Formula, Space group, System, Theory, Remark, Result
"molybdenum (110) surface with a half-monolayer (2×1) oxygen overlayer in threefold hollow sites, after adsorption of 7.2 chlorine atoms per square nanometer", -, 1.12 nm² supercell, r2SCAN+rVV10, "a rebuilt layer, which a real surface needn't reach; from a provisional projection", mean Cl-Mo ICOHP (added Cl bonded to 3 Mo) -1.92 eV; mean Cl-Mo bond order ICOBI (added Cl bonded to 3 Mo) 0.29
clean C54-TiSi2(001) surface, -, "reaction [C4H9O3P]H* + Hf(NMe2)4 → [C4H9O3P]Hf(NMe2)3* + HNMe2 (Hf(NMe2)4 = tetrakis(dimethylamido)hafnium) at a full inhibitor layer of butylphosphonic acid (bound by BuPO3H2 → PC4H10O3* + H*; 3.8 per nm²), less one molecule per cell,, surface cell area 1.57 nm²", optB88-vdW//r2SCAN+rVV10, "not checked against measurements; from a constrained structure, not a true saddle; the slab has a lower form; the true top may be higher", transition-state energy (relative to the separated reactants) -0.83 eV; activation barrier (from the adsorbed state) 0.43 eV
OH⁻-induced silicon–oxygen bond cleavage in SiF3–OB(OH)3⁻ (a molecular model of borosilicate glass) in aqueous medium, -, "3 additional explicit H₂O, etchant at 1 mol L⁻¹, associative reaction path", ωB97M-V/SMD//B3LYP-D4, this method missed its lab check; continuum solvation is poor at so high a charge, gas-phase electronic part of the Gibbs energy barrier at 25 °C 100.8 kJ/mol; continuum solvation part of the Gibbs energy barrier at 25 °C -32.7 kJ/mol; zero-point part of the Gibbs energy barrier at 25 °C -12.0 kJ/mol; thermal enthalpy part of the Gibbs energy barrier at 25 °C -3.9 kJ/mol; entropic (-TΔS) part of the Gibbs energy barrier at 25 °C 9.5 kJ/mol
amorphous SiO2 with 4.1 OH per nm², -, "MoO2Cl2 adsorbed on a full inhibitor layer of aniline (bound by aniline + OH* → C6H6N* + H2O; 3.4 per nm²), less one molecule per cell,, 1.45 nm² cell, gas at 10 Pa", transition-state theory on r2SCAN+rVV10, not checked against measurements; one patch of a glass that a learned potential made; the slab has a lower form; with estimated vibrations, "log10 of the equilibrium fractional coverage by the intact molecule, ignoring reactions (400 °C) -8.6"
adsorbed Ta(CH3)3Cl2 + adsorbed Al → adsorbed Ta(CH3)3Cl + adsorbed AlCl on Al-terminated Al3Ta(110), -, -, optB88-vdW//rev-vdW-DF2, "the same calculation in rev-vdW-DF2 missed its lab check; an adsorbed state has a lower form, perhaps behind a barrier; the path may rise further; only an estimate, as no saddle converged", activation barrier from the separately adsorbed reactants 0.09 eV
single Cu adatom on Ag-substituted Co(0001) (Ag in 1/4 of the top layer), -, -, r2SCAN+rVV10, this method missed its lab check on metal adatoms; the added element's arrangement is assumed, adsorption energy from the free atom (negative if bound) -3.732 eV
diamond cubic Si, Fd-3m, interstitial Ni, DFT (r2SCAN), "may be far off, from a poor partition", Bader charge of the Ni atom (defect charge 0) -0.22 e
reaction Rh(EtCp)* → Rh(cyclo[C(CHCH3)CHCHCHCH])* + H* on Rh(111) precovered with 4.0 N per nm², -, supercell area of 1.01 nm², rev-vdW-DF2, this method missed its lab check on clean surfaces' barriers, activation barrier from the adsorbed reactant 1.03 eV; reverse activation barrier from the separately adsorbed products 0.65 eV
gaseous TiF(OH)3, -, name: fluorotrihydroxotitanium, ωB97M-V//ωB97X-D3(BJ), not checked against measurements, vertical ionization energy 12.08 eV; adiabatic ionization energy 10.85 eV; adiabatic electron affinity 0.75 eV; anion vertical detachment energy 1.66 eV
bare TiN(100) slab, -, "reaction HexSH → C6H13S* + H* (by S-H scission, on the surface's metal atoms; HexSH = hexanethiol), surface cell area 1.16 nm²", rev-vdW-DF2//r2SCAN+rVV10, r2SCAN+rVV10 missed its lab check on barriers; a structure isn't fully relaxed; crowded by its periodic images, activation barrier (from the adsorbed state) 0.62 eV; transition-state energy (relative to the separated reactants) -0.50 eV
amorphous Si3N4 with 4.3 NH2 and 4.3 NH per 100 Å² of surface, -, "Mo(CO)6 adsorbed on a full inhibitor layer of methanesulfonic acid (bound by MeSO3H + NH2* → CH3SO3* + NH3; 3.4 per nm²), less one molecule per cell,, surface cell area 1.16 nm²", transition-state theory on ωB97M-V//r2SCAN+rVV10, not checked against measurements; one patch of a glass that a learned potential made; the slab has a lower form; with estimated vibrations, Arrhenius activation energy of molecular desorption (250 °C) 0.64 eV; log10 of the rate constant of molecular desorption in s⁻¹ (150 °C) 8.7; log10 of the rate constant of molecular desorption in s⁻¹ (250 °C) 10.2; log10 of the rate constant of molecular desorption in s⁻¹ (350 °C) 11.2
Ru(CO)3* → Ru(CO)2* + CO* on Ru/Si-terminated RuSi(110) with the CsCl structure, -, -, rev-vdW-DF2, this method missed its lab check, activation barrier from the adsorbed reactant 0.63 eV
amorphous InGaZnO4, -, "In atom (bonded to 6 O; 3.33 Å from the defect) at interstitial H (charge -1; as a hydroxyl; nearest metals Zn at 2.4 Å, Ga at 2.4 Å, Zn at 2.7 Å, In at 3.1 Å and In at 3.3 Å)", HSE06 on r2SCAN geometries, "such values missed their lab check, which had only other elements; a learned potential made the glass; metals trap two of the electrons, and in HSE06 such forms are almost never as stable as charge +1; includes a lasting rearrangement of the glass", quadrupole coupling C_Q of ¹¹⁵In 93 MHz
polar orthorhombic ZrO2 (space group Pca2_1) with 6.25% of the cations replaced by Y and 6.25% by Nb, -, "(001)-oriented film at -2% epitaxial strain, biaxial, one Zr28Y2Nb2O64 special quasirandom structure, uniform switching in which polar layers become spacers and vice versa", DFT (PBEsol), not checked against measurements, "switching barrier 36.5 meV per formula unit; energy of the reversed state relative to the start, with the dopants left in place -1.4 meV per formula unit; spontaneous polarization (half the charge switched along c) 60.5 μC/cm²"
isolated Se⁰–Bi⁰ atom pair, -, "lowest state found, V(r)/(Z_1Z_2e²/4πε_0r)", scalar-relativistic r2SCAN, not checked against measurements, screening function (0.35 Å apart) 0.0834; screening function (0.4 Å apart) 0.0659; screening function (0.45 Å apart) 0.0524; screening function (0.5 Å apart) 0.0415; screening function (0.6 Å apart) 0.0269; screening function (0.7 Å apart) 0.0183
orthorhombic Ca2Pt2Cd, Immm, "r2SCAN-relaxed structure, a < b < c", hybrid DFT (HSE06), -, ballistic conductance per area (across the (001) plane) 0.376 ×10¹⁵ S/m²; ballistic conductance per area (across the (100) plane) 0.571 ×10¹⁵ S/m²; ballistic conductance per area (across the (010) plane) 0.522 ×10¹⁵ S/m²; ballistic conductance per area (across the (110) plane) 0.569 ×10¹⁵ S/m²; ballistic conductance per area (across the (101) plane) 0.569 ×10¹⁵ S/m²; ballistic conductance per area (across the (011) plane) 0.493 ×10¹⁵ S/m²